Computed values

r²SCAN+rVV10 predicts that AgAuTeSe3 (P21/m) has a modulus of rigidity (G) of 19 GPa and a Young's modulus of elasticity of 48 GPa.
r2SCAN gives Ni2P (dinickel phosphide) (P-62m) a modulus of rigidity (G) of 43 GPa and a Young's modulus of elasticity of 120 GPa.
r2SCAN gives Mn3Zn5 (Cmmm) a modulus of rigidity (G) of 43 GPa and a Young's modulus of elasticity of 111 GPa.
LDA predicts that ScAg3Zn8 (P3m1) has a modulus of rigidity (G) of 34 GPa and a Young's modulus of elasticity of 93 GPa.
r2SCAN gives CoBe3 (Immm) a modulus of rigidity (G) of 145 GPa and a Young's modulus of elasticity of 340 GPa.
r2SCAN predicts that Pt2Cu5Ge (Pbam) has a modulus of rigidity (G) of 53 GPa and a Young's modulus of elasticity of 144 GPa.
r²SCAN+rVV10 predicts that ordered MgTe0.8S0.2 (I-4m2) has a modulus of rigidity (G) of 14 GPa and a Young's modulus of elasticity of 38 GPa.
r²SCAN+rVV10 predicts that NZP-type calcium zirconium phosphate has a modulus of rigidity (G) of 40 GPa and a Young's modulus of elasticity of 101 GPa.
r2SCAN predicts that Mg14AlSb (P-6m2) has a modulus of rigidity (G) of 20 GPa and a Young's modulus of elasticity of 52 GPa.
PBEsol gives Ti3C2As (P63/mmc) a modulus of rigidity (G) of 92 GPa and a Young's modulus of elasticity of 239 GPa.
r2SCAN gives MnCo5Al4 (R-3m) a modulus of rigidity (G) of 115 GPa and a Young's modulus of elasticity of 288 GPa.
r2SCAN gives ZrRhSb (F-43m) a modulus of rigidity (G) of 69 GPa and a Young's modulus of elasticity of 180 GPa.
r²SCAN+rVV10 gives Hg8Cd15TcSe16S8 (P1) a modulus of rigidity (G) of 13 GPa and a Young's modulus of elasticity of 37 GPa.
r²SCAN+D4 predicts that Nd4C2O (R-3m) has a modulus of rigidity (G) of 19 GPa and a Young's modulus of elasticity of 51 GPa.
r2SCAN gives Ti4FeSb2 (I4/mcm) a modulus of rigidity (G) of 63 GPa and a Young's modulus of elasticity of 155 GPa.
r2SCAN gives CaPb(BO3)2 (R-3) a modulus of rigidity (G) of 54 GPa and a Young's modulus of elasticity of 139 GPa.
r²SCAN+rVV10 gives K2Ag2GeSe4 (Fddd) a modulus of rigidity (G) of 11 GPa and a Young's modulus of elasticity of 30 GPa.
r2SCAN predicts that Bi2Si3O9 (P63/m) has a modulus of rigidity (G) of 46 GPa and a Young's modulus of elasticity of 109 GPa.
r2SCAN gives Sc5Zr3N8 (R-3m) a modulus of rigidity (G) of 173 GPa and a Young's modulus of elasticity of 416 GPa.
r2SCAN predicts that ordered Sr0.5Ca0.5La4Si3O13 (P3) has a modulus of rigidity (G) of 55 GPa and a Young's modulus of elasticity of 144 GPa.
r2SCAN gives Ni7Ir3 (C2/m) a modulus of rigidity (G) of 108 GPa and a Young's modulus of elasticity of 282 GPa.
r2SCAN predicts that ScMnRh2 (P4/mmm) has a modulus of rigidity (G) of 75 GPa and a Young's modulus of elasticity of 194 GPa.
r2SCAN predicts that BaRh2Si2 (P21/c) has a modulus of rigidity (G) of 44 GPa and a Young's modulus of elasticity of 116 GPa.
r2SCAN predicts that Zr3NiO (Cmcm) has a modulus of rigidity (G) of 76 GPa and a Young's modulus of elasticity of 196 GPa.
r2SCAN predicts that Sc2OsSn (P4/mmm) has a modulus of rigidity (G) of 46 GPa and a Young's modulus of elasticity of 119 GPa.
r2SCAN gives ScHf2Ga3 (Imm2) a modulus of rigidity (G) of 69 GPa and a Young's modulus of elasticity of 173 GPa.
r²SCAN+rVV10 predicts that Ba3Pd2As3 (Cmcm) has a modulus of rigidity (G) of 28 GPa and a Young's modulus of elasticity of 72 GPa.
r²SCAN+rVV10 gives La3Mg3Ru2 (C2/m) a modulus of rigidity (G) of 22 GPa and a Young's modulus of elasticity of 57 GPa.
r2SCAN predicts that ThRuAsN (P4/nmm) has a modulus of rigidity (G) of 55 GPa and a Young's modulus of elasticity of 143 GPa.
PBEsol gives AgHg2InTe4 (I-42m) a modulus of rigidity (G) of 14 GPa and a Young's modulus of elasticity of 39 GPa.
r2SCAN predicts that Ca3MoO6 (R-3) has a modulus of rigidity (G) of 52 GPa and a Young's modulus of elasticity of 135 GPa.
r2SCAN gives V6NiSi (Pm-3) a modulus of rigidity (G) of 101 GPa and a Young's modulus of elasticity of 260 GPa.